DFT results

Task: estimate the Stillinger-Weber (force field) result for CdZnS2 [P3m1] (-3% biaxial strain in the (11-20) plane).
Answer: strain energy E_s 20.01 meV/atom and mean biaxial stress (tension positive) -4.987 GPa

Task: estimate the PET-OMat-S (machine-learned potential) result for cobalt chromite [F4̄3m] (under biaxial strain of -1.5% in the (111) plane).
Answer: strain energy E_s 4.936 meV/atom and mean biaxial stress (tension positive) -4.763 GPa